[GGA-PBE] rock-salt barium telluride, (110) surface, film thickness 12.5 Å: surface energy σ = 0.5 J/m^2
[PET-OMat-S (machine-learned potential)] CoPt2Ni [Pmmm], (110) surface, 6.4 Å film: surface energy σ = 1.7 J/m^2
[PET-OMAD-S (machine-learned potential)] Ga2AlAs2Sb [Pmn21], (100) surface, 8.2 Å film: surface energy σ = 0.6 J/m^2
[GGA-PBEsol] In2GaAlP4 [No. 8], (010) surface, film thickness 8.0 Å: surface energy σ = 0.8 J/m^2
[GGA-PBEsol] HfZrC2 [P4/mmm], (110) surface, 7.0 Å film (remark: doubtful: it includes the strain energy of another functional's geometry): surface energy σ = 1.9 J/m^2
[r²SCAN] CdZnTe2 [P3m1], (11-20) surface, 4.4 Å film: surface energy σ = 0.2 J/m^2
[r²SCAN] strontium chloride (SrCl2) [No. 58], (100) surface, film thickness 13.2 Å: surface energy σ = 0.3 J/m^2
[PET-OMat-S+D3(BJ) (machine-learned potential)] InGaAlP3 [No. 8], (010) surface, film thickness 8.0 Å: surface energy σ = 1.0 J/m^2